Calculated properties

formula & symmetry & system & expt. & method & remark & surface energy [J/m2] \\
\hline
PdTe₁₅O₃₁ & P1, No. 1 & (100) facet & - & r2SCAN+rVV10 & - & 0.57 \\
Ba₃SrTa₂Mo₂O₁₂ & Pn3̄m, No. 224 & (100) facet & - & r2SCAN & - & 1.32 \\
strontium fluoride (SrF₂) & P4/nmm, No. 129 & (101) facet & SrF2 (fluorite, Fm-3m): surface energy 0.42 J/m² (controlled cleavage) & r2SCAN & - & 0.44 \\
ScAu₂In & Fm3̄m, No. 225 & (331) facet & - & r2SCAN & - & 1.09 \\
NbMoMn₄AlSn & P4/mmm, No. 123 & (100) facet & - & r2SCAN+rVV10 & - & 1.91 \\
ordered Rb₀.₇₅Li₀.₂₅O₂ & I4/mmm, No. 139 & (110) facet & - & r2SCAN & - & 0.20 \\
Ca₅PtSi₂ & I4/mcm, No. 140 & (110) facet & - & PBEsol & - & 0.74 \\
ordered Hg₀.₅Zn₀.₅S & Pna2₁, No. 33 & (110) facet & - & r2SCAN+rVV10 & - & 0.45 \\
Cu3MnCr4O12 & Im-3 & (111) surface & - & r2SCAN & - & 1.28 \\
CaCl2 & P42/mnm & (110) surface & - & r2SCAN & - & 0.28 \\
LiBi₂OsO₆ & R3, No. 146 & (202̄5) facet & - & r2SCAN & - & 0.70 \\
RbPaN₂ & R3̄m, No. 166 & (101̄7) facet & - & r2SCAN & - & 0.67 \\
LiAu₆Sn₉ & P3m1, No. 156 & (101̄0) facet & - & r2SCAN & - & 0.50 \\
Ni₄PdPt & Pmm2, No. 25 & (001) facet & - & r2SCAN & - & 1.88 \\
V₄O₅ & I4/m, No. 87 & (100) facet & - & r2SCAN & - & 1.73 \\
Mn₂MoF₇ & Cc, No. 9 & (110) facet & - & r2SCAN+U & may be polar & 0.57 \\
antiferroelectric potassium cyanide & - & (101) facet & - & r2SCAN & - & 0.13 \\
Ta2MnCo3 & P63/mmc & (21-30) surface & - & r2SCAN+rVV10 & - & 3.25 \\
(NH₄)₃Ta₃Cl₁₀ & R3̄m, No. 166 & (0001) facet & - & r2SCAN & - & 0.12 \\
Zr₂P₄O₁₁F₆ & C2/m, No. 12 & (001) facet & - & r2SCAN+rVV10 & - & 0.16 \\
Nb₂V₅O₁₀ & P1̄, No. 2 & (103) facet & - & r2SCAN & - & 1.20 \\
tungsten trioxide (WO₃) & P6₃, No. 173 & (101̄0) facet & - & r2SCAN & may be polar & 2.30 \\
La₂HfO₅ & Pnma, No. 62 & (110) facet & - & r2SCAN & - & 0.96 \\
SnNbO₃F & Pna2₁, No. 33 & (011) facet & - & r2SCAN & - & 0.53 \\